With GFN1-xTB (tight binding), we obtain for ordered W0.5Mo0.5S2 in R3m (uniaxial [1-100] strain of +1.5%) (remark: doubtful: it relaxed to a cell whose proportions differ from the given one's by over 8%) a hole conductivity effective mass (directional harmonic mean) of 0.640 m_0, an energy relative to the unstrained structure of 1.914 meV atom⁻¹ and a uniaxial stress (tension positive) of 2.376 GPa.
With GLLB-SC, we obtain for ordered Si2.5Ge0.5N4 in Pm a hole conductivity effective mass (directional harmonic mean) of 1.172 m_0.
With DFT-PBEsol, we obtain for Ga3AlIn2N6 in P31m (uniaxial [1-100] strain of -3%) a hole conductivity effective mass (directional harmonic mean) of 0.373 m_0, an energy relative to the unstrained structure of 8.526 meV atom⁻¹ and a uniaxial stress (tension positive) of -7.374 GPa.
With mBJ, we obtain for rutile SnO2 in P42/mnm a hole conductivity effective mass (directional harmonic mean) of 1.744 m_0.
With r²SCAN+rVV10, we obtain for LiSrP in P-62m a hole conductivity effective mass (directional harmonic mean) of 0.334 m_0.
Calculations on Mg4ZrSnSi2N8 in P1 with DFT-PBE yield a hole conductivity effective mass (directional harmonic mean) of 2.132 m_0.
Calculations on rhombohedral lanthanum aluminate in R-3c with optB88-vdW yield a hole conductivity effective mass (directional harmonic mean) of 1.652 m_0.
Calculations on Pb4S2SeTe in R3m with DFT-PBEsol (remark: doubtful) yield a hole conductivity effective mass (directional harmonic mean) of 0.136 m_0.